First-principles data

Pb5Se3Te2 [C2/m], (100)-oriented surface, 19.1 Å film by DFT (PBEsol) => electron affinity (EA) 4.11 eV
Na2ThF6 [P-62m], (10-10)-oriented surface, 10.4 Å film by DFT (r2SCAN) => electron affinity (EA) 1.11 eV
brannerite-type CdV2O6, (010)-oriented surface, 7.1 Å film by HSEsol => electron affinity (EA) 4.45 eV
In3PAsSb [Cm], (010)-oriented surface, 4.4 Å film by DFT (r2SCAN) => electron affinity (EA) 3.52 eV